DFT results

Crystal	System	Theory	Remark	Result
bare TiN(100)	reaction [C4H9O3P]H* + MoO2Cl2 → [C4H9O3P]MoO2Cl* + HCl at a full inhibitor layer of butylphosphonic acid (bound by BuPO3H2 → PC4H10O3* + ½ H2; 5.6 per nm²), less one molecule per cell,, 1.78 nm² cell	rev-vdW-DF2//r2SCAN+rVV10	not checked against measurements	reaction energy from the separated reactants to the adsorbed products 0.04 eV; overall energy change of reaction from isolated reactants to isolated products 0.01 eV
a-Si3N4 slab terminated by NH2 (4.3 nm⁻²) and NH (4.3 nm⁻²)	reaction Ru(tmm)(CO)3 → RuC7H6O3(NH2)* (in which the surface's Si-N bond parts, with what it took from the surface in brackets; Ru(tmm)(CO)3 = tricarbonyl(trimethylenemethane)ruthenium), 1.16 nm² surface unit cell	r2SCAN+rVV10	not checked against measurements; its edge-sharing tetrahedra may be unusually reactive; one patch of a glass that a learned potential made; the slab has a lower form	reaction energy from the separated reactants to the adsorbed products -0.61 eV
amorphous phosphosilicate with a 1:8 phosphorus-to-silicon atom ratio (represented by Si32P4O74)	reaction P=O + HF → P(F)-OH of one molecule with one P=O bond, at one 1.45 Å bond picked for a low product, with the attacked P bonded to 4 O, and the double bond's O to 1 P	r2SCAN on r2SCAN+rVV10 geometries	the same calculation in r2SCAN+rVV10 missed its lab check on reaction energies; the glass is a bond-switching model	reaction energy ΔE referenced to the isolated molecule and the bare glass, negative if favorable -0.32 eV
La2O3 (amorphous)	reaction La-O + HF → La-F + H-O of one molecule with one La-O bond, one bond selected for low TS and product energies, r = 2.39 Å, CN(attacked La) = 6 O, CN(leaving O) = 3 La, angles to the bond at the leaving atom 105° and 106°	r2SCAN on r2SCAN+rVV10 geometries	the same calculation in r2SCAN+rVV10 missed its lab check on reaction energies; a learned potential made the glass; other bonds change too; the search is unsure in glasses with a metal; the molecule falls apart with no barrier; the attacked bond doesn't fully break	reaction energy ΔE referenced to the isolated molecule and the bare glass, negative if favorable -3.02 eV